Compound  Symmetry  System  Functional  Remark  Result
Sn2HgPb3Te6  Amm2  -  DFT (LDA)  -  N(E) within ~0.4 eV of EF 0.308 states/eV per atom
GaAgSc  Imm2  -  WC  -  N(E) within ~0.4 eV of EF 0.586 states/eV per atom
Sc2HgAl  P4/mmm  -  SOGGA  -  N(E) within ~0.4 eV of EF 0.730 states/eV per atom
HgGeTe  P3m1  -  rVV10  -  N(E) within ~0.4 eV of EF 0.147 states/eV per atom
Sr2Mg2Ag4AlIn3  Cm  -  DFT-HSE06  -  N(E) within ~0.4 eV of EF 0.354 states/eV per atom; ΔH_mix relative to SrMgAg2In2 (P-3m1) and SrMgAg2Al2 (P-3m1) 2.877 meV/atom
Al6IrRuFe4  I4/mmm  -  rev-vdW-DF2  -  N(E) within ~0.4 eV of EF 0.888 states/eV per atom; degree of spin polarisation around EF -47.49 %; largest on-site spin moment 0.759 Bohr magnetons
Al2Ni2CoMo  I4/mmm  -  DFT-PBEsol  -  N(E) within ~0.4 eV of EF 0.699 states/eV per atom; degree of spin polarisation around EF -0.65 %; G_VRH 83.95 GPa; Hill-averaged Young's modulus 221.1 GPa; maximum phonon frequency at Γ (simulation cell) 398.9 1/cm; largest on-site spin moment 0.233 Bohr magnetons
NaTe  P6_3/mmc  -  DFT-PBEsol  -  N(E) within ~0.4 eV of EF 0.408 states/eV per atom
Ir3Ru2NiSc6  C2/m  -  HISS  -  N(E) within ~0.4 eV of EF 0.258 states/eV per atom
Ti2MgO4 spinel  Fd-3m  (110)-plane biaxial strain: +3%  r²SCAN+rVV10  -  N(E) within ~0.4 eV of EF 0.624 states/eV per atom
Ru4V3Ti  Im-3m  -  r²SCAN+SOC  doubtful: the cells may be in different spin or electronic states, so their differences needn't come from the stated change  N(E) within ~0.4 eV of EF 0.937 states/eV per atom
W4Nb2Ta2BC3  Cm  -  DFT-HSE06  -  N(E) within ~0.4 eV of EF 0.301 states/eV per atom; ΔH_mix relative to TaNbW2C2 (Pm) and TaNbW2B2 (Pm) -30.00 meV/atom
PtCoRuV  P-1  -  DFT-r2SCAN  -  N(E) within ~0.4 eV of EF 0.744 states/eV per atom
W2TiMoSe8  Pmm2  +0.75% shear strain between [010] and [100]  HSEsol+SOC  -  N(E) within ~0.4 eV of EF 0.199 states/eV per atom
W2OF8  C2/m  -  rVV10  -  N(E) within ~0.4 eV of EF 0.490 states/eV per atom
VZr2C3  P4/mmm  at the lattice parameters of Ta2VC3  HISS  -  N(E) within ~0.4 eV of EF 0.234 states/eV per atom